## BaHfS3 (space group P3m1)
PBE0@PBE results
computed minimum vertical band gap: 3.289 eV

## ScAlN2 (space group R3m), V(N) (q = 0) defect (next to 1 Al and 3 Sc), 28-atom cell, from the pure elements
DFT (LDA) results
energy of formation: 4.70 eV

## NbW3Se7S (space group Pm)
rev-vdW-DF2 results
remark: doubtful: the cell and its end members may not have kept one structure
NbW3Se8–NbW3S8 mixing energy (Pm endmembers as reference): 9.907 meV per atom

## Bi3SbSe3Te3, sheet
DFT-r2SCAN results
remark: doubtful: it includes the strain energy of another functional's geometry
formation energy from the elements: -0.27 eV atom⁻¹

## Hf (space group Fm-3m), (110) surface, 9.4 Å film
CHGNet 0.3.0 (machine-learned potential) results
surface formation energy: 1.51 J m-2

## NiBi2TiS6 (space group R3)
DFT-PBE results
remark: not the ground state
largest on-site spin moment: 1.111 Bohr magnetons

## PbSi4Ge5 (space group I-4m2), (100) surface, 6.1 Å film
AM05 results
remark: doubtful: the cells may differ in a second way, such as a distortion that only some of them made, so their differences needn't come from the stated change
density of states N(E) averaged over approximately E_F ± 0.2 eV: 0.279 states/eV per atom

## Mg3ZnO4 (space group Pm-3m)
optB88-vdW results
computed energy band gap: 2.39 eV